* Ta3WSi4C8 (I-4m2): GGA-PBEsol D_calc 8.007 g/cm³, nearest-neighbor distance averaged over all atoms 1.956 Å, cell parameter a 6.389 Å, unit-cell parameter c 9.501 Å, average distance from the W site to its 4 nearest neighbors 2.022 Å
* Zr2Si3C5 (R3m): GGA-PBEsol ΔE_f -0.06 eV per atom